{"formula": "zinc-blende Si₀.₅Ge₀.₅", "case": "Bᵢ, an ordered alloy, charge 0, spin 1/2, about Cs symmetry, nucleus: Ge with 4 Si at 2.41 to 2.47 Å, 3.47 Å from the atom with the most spin", "xc": "HSE06", "remark": "this charge is never the stable one; the isotropic part lacks core polarization", "principal ⁷³Ge hyperfine value (smallest in size) [MHz]": -21.7, "principal ⁷³Ge hyperfine value (middle in size) [MHz]": -23.5, "principal ⁷³Ge hyperfine value (largest in size) [MHz]": -24.1}